RPBE run on tetragonal MoSi2(110) ∥ Ti(0001) coincidence interface with P on an Si site, interfacial solute density of one atom per 0.71 nm², 4:9 surface cells in coincidence at 0.1°, titanium layer strained by 2.8% and 2.5% (remark: the same calculation in r2SCAN missed its lab check; an idealized interface, with no sites tried inside the Ti; a lower structure may exist; a lower, rearranged form isn't counted; the conductor would break within itself first) finished: Rice-Wang change in the work of separation per solute atom (negative if embrittling) (solute on the MoSi2 fracture surface) = 0.35 eV
r²SCAN run on interstitial O near SiO2-covered polar faces of Al0.25Ga0.75N, 2.4 Å into the Al0.25Ga0.75N from interface 2, the N face, (000-1), of Al0.25Ga0.75N against SiO2, bonded to 2 Al + 2 Ga at charge +2, bonded to 2 Al + 1 Ga at charge -2 (remark: one site in one model; shallow levels aren't counted; includes a wider rearrangement of the stack; the defect moves or rebonds away from this site) finished: stable charge with the Fermi level at the VBM of Al0.25Ga0.75N = 2 e, stable charge with the Fermi level at the CBM of Al0.25Ga0.75N = -2 e
rev-vdW-DF2 run on Al(CH3O)I2* → AlI2* + CH3O* on D0₂₃ ZrAl3(110) (Al-terminated) (remark: this method puts whole depositions too far uphill) finished: reaction energy (each species adsorbed separately) = 0.25 eV
PBEsol at r2SCAN's lattice run on cubic Y2O3 in Ia-3, Al on Y's site next to F on O's site, charge -1, C1 symmetry (remark: the structure may be metastable in r2SCAN) finished: mean distance from Al to 3 O neighbours (for the defect's Al) = 1.855 Å, mean distance from F to 2 Y neighbours (for the defect's F) = 2.269 Å
r²SCAN run on cubic scandium sesquioxide in #206, Mg–N defect pair (Mg_Sc–N_O), Sc site (6 × O, 2.08–2.16 Å), q = 0 finished: Bader charge of O (mean over 2 atoms 2.2 Å from the defect's centre) = -1.42 e, Bader charge of O (one atom 2.3 Å from the defect's centre) = -1.43 e, Bader charge of Sc (one atom 2.3 Å from the defect's centre) = 1.98 e, Bader charge of Sc (one atom 2.4 Å from the defect's centre) = 2.05 e, Bader charge of Sc (one atom 2.5 Å from the defect's centre) = 2.05 e, Bader charge of O (one atom 3.0 Å from the defect's centre, the lower in value of 2 sorts there) = -1.41 e
HSE run on antimonselite (diantimony triselenide), Ni in an interstitial position finished: distance from the Ni atom to its nearest neighbour, Se (charge +3) = 2.39 Å, distance from the Ni atom to its nearest neighbour, Se (charge +1) = 2.39 Å, distance from the Ni atom to its nearest neighbour, Se (charge 0) = 2.30 Å
r2SCAN ΔSCF on r2SCAN+rVV10 geometries run on clean β-Si3N4(0001) slab, O atom (bonded to H and C, and to Si of the surface; donating an H bond to O) of intact adsorbed hexafluoroacetylacetone (enol), adsorbate coverage of 0.67 per nm² (remark: not checked against measurements; the surface is metastable, as it has a lower form; at best metastable, as a reacted form is lower) finished: core-level O 1s binding-energy shift (relative to O bonded to H and C in gaseous Hhfac) = -0.39 eV, initial-state part of the O 1s shift (relative to O bonded to H and C in gaseous Hhfac) = 1.19 eV, final-state (screening) part of the O 1s shift (relative to O bonded to H and C in gaseous Hhfac) = -1.58 eV
GGA-PBEsol run on Ho-doped polar orthorhombic ZrO2 (Pca2₁) with Ho on 6.25% of cation sites and charge-compensating vacancies on 1.56% of O sites, zero external stress, one Zr30Ho2O63 SQS supercell, one domain, index 1 for the long axis and 3 for the polar axis, pointing along P relative to fluorite (remark: not checked against measurements) finished: piezoelectric constant d33 = -2.4 pm/V, piezoelectric constant d31 = -1.2 pm/V, piezoelectric constant d32 = -3.3 pm/V, piezoelectric constant d15 = -2.5 pm/V, piezoelectric constant d24 = 9.9 pm/V, piezoelectric constant d33,f of a clamped film (along c) = -3.92 pm/V